HSE06 run on Mn-Fe-In compound MnFe2In in P4/mmm finished: net magnetization = 2.53 μB per atom
mBEEF run on GdNbO4 in C2/c, +3% biaxial strain in the (001) plane finished: net magnetization = 1.17 μB per atom
HSEsol run on β-O in R-3m, -1% biaxial strain in the (0001) plane finished: net magnetization = 1.00 μB per atom
r2SCANh run on BaCaMnO4 in I4mm finished: net magnetization = 0.00 μB per atom